Calculations on La2Ir2In [Immm] with r2SCAN yield a states at Fermi level with spin-orbit coupling of 0.77 per eV per atom.

With r2SCAN, we obtain for NiPt2Zn3 [P-3m1] a states at Fermi level with spin-orbit coupling of 0.37 per eV per atom and a cohesive energy with spin-orbit coupling of 3.66 eV/atom.

With r2SCAN+rVV10, we obtain for Y6AgTe5 [C2/m] a states at Fermi level with spin-orbit coupling of 0.36 per eV per atom.

Calculations on Zr3AuP [Cmcm, No. 63] with r2SCAN yield a states at Fermi level with spin-orbit coupling of 0.81 per eV per atom.

Calculations on Ag2Au3Sn2 [P-1, No. 2] with r2SCAN yield a states at Fermi level with spin-orbit coupling of 0.30 per eV per atom.

With r2SCAN+rVV10, we obtain for Sr2Bi [I4/mmm] a states at Fermi level with spin-orbit coupling of 0.29 per eV per atom.

With r2SCAN+rVV10, we obtain for BaIrBi3 [Pmn21] a states at Fermi level with spin-orbit coupling of 0.63 per eV per atom.

Calculations on Ba5Ca2Ta3O15 [I4/m, No. 87] with r2SCAN yield a states at Fermi level with spin-orbit coupling of 0.29 per eV per atom.

With r2SCAN, we obtain for Ir2B [P63/mmc, No. 194] a states at Fermi level with spin-orbit coupling of 0.62 per eV per atom and a cohesive energy with spin-orbit coupling of 6.47 eV/atom.

With r2SCAN, we obtain for Y3IrGa3Sn2 [P-62m, No. 189] a states at Fermi level with spin-orbit coupling of 0.23 per eV per atom.

With r2SCAN+rVV10, we obtain for NaPu5Cl12 [C2/m, No. 12] a states at Fermi level with spin-orbit coupling of 0.62 per eV per atom.

With r2SCAN+U, we obtain for TiSnNbO6 [P-31c, No. 163] a states at Fermi level with spin-orbit coupling of 0.20 per eV per atom.

With r2SCAN, we obtain for Ti2Rh3Pt3 [Pmmm, No. 47] a states at Fermi level with spin-orbit coupling of 0.56 per eV per atom and a cohesive energy with spin-orbit coupling of 5.92 eV/atom.

Calculations on Hf3Pd2N [Cmmm, No. 65] with r2SCAN yield a states at Fermi level with spin-orbit coupling of 0.64 per eV per atom.

With r2SCAN, we obtain for Y2CuAu [Fm-3m, No. 225] a states at Fermi level with spin-orbit coupling of 0.47 per eV per atom.

With r2SCAN+rVV10, we obtain for In4I3Cl2 [C2/m] a states at Fermi level with spin-orbit coupling of 0.35 per eV per atom.

Calculations on LaScPt2Al [I-4m2, No. 119] with r2SCAN yield a states at Fermi level with spin-orbit coupling of 0.76 per eV per atom and a cohesive energy with spin-orbit coupling of 5.52 eV/atom.

With r2SCAN, we obtain for Fe6NiIr [P4/mmm, No. 123] a states at Fermi level with spin-orbit coupling of 0.42 per eV per atom and a cohesive energy with spin-orbit coupling of 4.92 eV/atom.

With r2SCAN, we obtain for Sc2HfTiP4 [P2/m, No. 10] a states at Fermi level with spin-orbit coupling of 0.47 per eV per atom and a cohesive energy with spin-orbit coupling of 5.54 eV/atom.

Calculations on Rh8Pt2Sn [C2/m, No. 12] with r2SCAN yield a states at Fermi level with spin-orbit coupling of 1.25 per eV per atom.

With r2SCAN, we obtain for Pt3Ag2 [P-3m1, No. 164] a states at Fermi level with spin-orbit coupling of 0.61 per eV per atom.

With r2SCAN, we obtain for Ca2AuGe [P21/m, No. 11] a states at Fermi level with spin-orbit coupling of 0.46 per eV per atom.

Calculations on CrRh4IrGa2 [P4/mmm] with r2SCAN yield a states at Fermi level with spin-orbit coupling of 0.54 per eV per atom.

Calculations on AmBr3 [Cmcm] with r2SCAN+rVV10 yield a states at Fermi level with spin-orbit coupling of 0.52 per eV per atom.

Calculations on Tm3PbC [Pm-3m, No. 221] with r2SCAN yield a states at Fermi level with spin-orbit coupling of 0.44 per eV per atom.

Calculations on Y2Pt [Pnma, No. 62] with r2SCAN yield a states at Fermi level with spin-orbit coupling of 0.95 per eV per atom and a cohesive energy with spin-orbit coupling of 5.43 eV/atom.

With r2SCAN+rVV10, we obtain for Am5S6 [C2/m, No. 12] a states at Fermi level with spin-orbit coupling of 0.76 per eV per atom.

Calculations on VPdPt2 [I4/mmm, No. 139] with r2SCAN yield a states at Fermi level with spin-orbit coupling of 0.73 per eV per atom.

Calculations on TaV2Sb [Ama2, No. 40] with r2SCAN yield a states at Fermi level with spin-orbit coupling of 0.38 per eV per atom.

Calculations on SrHfRh2 [P4/mmm, No. 123] with r2SCAN yield a states at Fermi level with spin-orbit coupling of 0.35 per eV per atom.

Calculations on Sc3SbSe2 [C2/c, No. 15] with r2SCAN yield a states at Fermi level with spin-orbit coupling of 0.52 per eV per atom.

With r2SCAN, we obtain for Ba2PtAu6Bi [C2/m] a states at Fermi level with spin-orbit coupling of 0.37 per eV per atom.